Computed values

reaction 3 Rh(acac)(CO)2(g) + 4/3 Si3H8(g) → Rh3Si4(s) + 3 CH3CCH(g) + 3 CH2CO(g) + 6 CO(g) + 23/6 H2(g) + 3 H2O(g), acac: acetylacetonate | ωB97M-V with measured sublimation enthalpies and rev-vdW-DF2's formation energy of the solid (remark: this method missed its lab check) | reaction enthalpy at 298 K: 2.95 eV
epsilon-titanium(II) hydride | r2SCAN+rVV10//rev-vdW-DF2 (remark: not checked against measurements) | Gibbs energy of formation, harmonic approximation, 200 °C, H2 pressure 1 bar, from solid Ti: -0.316 eV/atom | Gibbs energy of formation, harmonic approximation, 300 °C, H2 pressure 1 bar, from solid Ti: -0.266 eV/atom | Gibbs energy of formation, harmonic approximation, 400 °C, H2 pressure 1 bar, from solid Ti: -0.216 eV/atom
gas-phase dissociative ionization e⁻ + nacnac → CH3NCCHC(CH3)NCH3⁺ + CH3 + 2 e⁻, parent molecule: the neutral radical of the N,N'-dimethyl-2,4-pentanediiminato ligand | ωB97M-V//ωB97X-D3(BJ) (remark: not checked against measurements) | thermochemical reaction threshold ΔE(0 K): 8.99 eV
the gas-phase reaction In(NMe2) → InH + MeN=CH2 | PBE0-D3(BJ) | absolute wavenumber of the transition state's imaginary normal mode: 393 cm-1 | length of the C-H bond being cleaved at the first-order saddle point: 1.933 Å | length of the In-N bond being cleaved at the first-order saddle point: 2.464 Å | In-H distance of the forming bond at the TS: 1.934 Å
SiCl4 adsorbed on zinc-blende ZnS(110), with one H2S for each top Zn, a third of them split into SH and H, molecularly adsorbed at 0.82 per nm² | RPBE-D3//r2SCAN+rVV10 (remark: not checked against measurements) | E_slab+ads − E_slab − E_ads,free: -0.35 eV
cristobalite-like germanium(IV) selenide in I-42d, No. 122, Mg on the Ge site (MgGe), μi = μi(pure element) for every species | HSE06 hybrid DFT (remark: not checked against measurements) | ΔHf (EF = E_VBM + Eg/2): -0.48 eV | q minimizing the formation energy E_f(q) at EF = Eg/2 above the VBM: -2 e | formation energy at the VBM for charge state 0: -0.18 eV | formation energy at the VBM for charge state -2: 1.99 eV
amorphous-phase InGaZnO4, In atom (with a share of the trapped electrons; neighbours O at 2.14, 2.19 and 2.25 Å; nearest metal In at 2.97 Å; 1.51 Å from the defect) at an O vacancy (charge 0; the missing O was bonded to 3 In and 1 Ga; nearest metals In at 1.5 Å, In at 2.1 Å, Ga at 2.5 Å, In at 2.8 Å and Ga at 3.5 Å) | r2SCAN ΔSCF (remark: not checked against measurements; a learned potential made the glass) | In 3d core-level binding energy shift relative to the In average in the defect-free film: -0.52 eV
bare C54-TiSi2(001), surface Ti atom (bonded to 6 Si, and to O of the adsorbate; level with the adsorbate-free surface's top heavy atom) beside adsorbed atomic O, coverage 0.64 per nm² | r2SCAN on r2SCAN+rVV10 geometries (remark: the thin slab distorts; the surface is metastable, as it has a lower form) | ground-state partial charge on Ti from Bader analysis: 1.42 e | final-state partial charge on Ti from Bader analysis, including the charge of the core hole: 1.01 e
elementary step CH2NH2* → CH2* + NH2* over the Si termination of hexagonal MoSi2(10-11) | harmonic transition-state theory on RPBE//rev-vdW-DF2 (remark: the surface itself rearranges) | log₁₀ of the forward rate constant kf (s⁻¹) at 200 °C: 3.2 | log₁₀ of the forward rate constant kf (s⁻¹) at 300 °C: 5.1 | log₁₀ of the forward rate constant kf (s⁻¹) at 400 °C: 6.4
second transition state in the aqueous cleavage of the Si-H bond of SiHF2-H by water, 3 further explicit waters, in pure water, associative path; at this point: Si-H breaks and H transfer | B3LYP-D4/C-PCM | silicon–hydrogen separation along the bond to the leaving group: 1.709 Å | imaginary frequency (absolute value): 926 cm-1
otherwise clean GaAs(001)-c(4×4)α, reaction C2H5* → H* + C2H4(g) (β-hydride elimination; the group's β H atom goes to a surface Ga atom that is two bonds from its site) at the two atoms of one dimer (Ga-C2H5 and bare As), middle dimer in its block, cell area 1.28 nm² | r2SCAN+rVV10 | zero-point correction to the activation barrier: -0.16 eV | zero-point vibrational contribution to the energy of reaction to the separated products: -0.19 eV
Sc-doped monoclinic HfO2 (P21/c) with Sc on 6.25% of cation sites and charge-compensating vacancies on 1.56% of O sites, epitaxially strained to the (111) plane of the polar phase at -3% biaxial strain, in its own lowest-energy orientation, single Hf30Sc2O63 SQS | r2SCAN meta-GGA (remark: not checked against measurements; the monoclinic phase is strongly distorted) | minimum pseudocubic lattice parameter: 5.024 Å | intermediate pseudocubic lattice parameter: 5.152 Å | long-axis lattice parameter of the pseudocubic cell: 5.323 Å
bare Pnma-NiSi(010) (shortest cell edge along b), surface Si atom (bonded to 4 Ni and Si, and to C of the adsorbate; 0.1 Å above the adsorbate-free surface's top heavy atom) beside reacted CF3 (split into CF2 (on Si) and F (on Si)), adsorbed at an areal density of 0.89/nm² | RPBE ΔSCF on r2SCAN+rVV10 geometries (remark: its lab check passed, but had no case like this; the thin slab distorts; the surface is metastable, as it has a lower form; other products may be lower) | silicon 2p3/2 electron binding energy below the Fermi level after calibration against a single experimental peak: 99.25 eV | XPS chemical shift of Si 2p3/2 from the substrate component: -0.43 eV
one Al atom on free-standing monolayer 1T-ZrS2 with one S vacancy in the upper face | RPBE on r2SCAN+rVV10 geometries (remark: the same calculation in r2SCAN+rVV10 missed its lab check) | maximum binding energy over all sites, relative to the free atom (positive = bound): 2.23 eV | energy of the transition state for crossing the sheet, with the free atom as zero: -0.41 eV | energy change from an adatom on the pristine sheet to the most stable site: -0.14 eV | energy of the penetration transition state referenced to the adatom on the pristine sheet: 1.68 eV
solid Si2H6S (SMILES [SiH3]S[SiH3]), molecular crystal, space group Pbcn, 8 formula units per primitive cell | rev-vdW-DF2 (remark: this method missed its lab check on differences between like compounds; melting and decomposition are ignored; this functional's sublimation energies depend on the pseudopotentials) | decadic logarithm of the saturation pressure p_sat in Pa at -100 °C: -1.6 | decadic logarithm of the saturation pressure p_sat in Pa at -50 °C: 2.1 | decadic logarithm of the saturation pressure p_sat in Pa at 0 °C: 4.3 | decadic logarithm of the saturation pressure p_sat in Pa at 25 °C: 5.2 | T_sub at a vapor pressure of 1 Torr: 224 K
the reaction SiCl2* → SiCl* + Cl* on Si-terminated TiSi(210) (axes b < c < a) | r2SCAN+rVV10//rev-vdW-DF2 (remark: not checked against measurements) | reaction energy for separately adsorbed reactants and products: 0.02 eV